## Co2Al5 in P63/mmc
r²SCAN results
formation energy per atom: -0.41 eV atom⁻¹
lab value: formation enthalpy -70 kcal/mol (hexagonal)

## rhombohedral SrZnOSe in R3m
rev-vdW-DF2 results
formation energy per atom: -1.88 eV atom⁻¹